With DFT-PBEsol, we obtain for the (111) surface of L12 Ni3Fe (Pm-3m) (4.0 Å film) a work function φ of 5.13 eV.
Calculations on barium dihydride (Pnma) with DFT-PBEsol yield a formation energy of -0.56 eV per atom. Experiment gives it a formation enthalpy of -40.9 kcal/mol (298 K).